Computed values

formula; case; theory; remark; average transverse effective charge Z*T of Sn [e]; average transverse effective charge Z*T of Hf [e]; average transverse effective charge Z*T of O [e]
tetragonal (P42/nmc) HfO2 with Sn on 6.25% of the cation sites; clamped to the polar phase's (111) plane at -2% biaxial strain, in its own lowest orientation, one quasi-random Hf30Sn2O64 cell; r²SCAN+rVV10; the tetragonal cell is distorted, and is tetragonal only on average; 4.45; 5.08; -2.52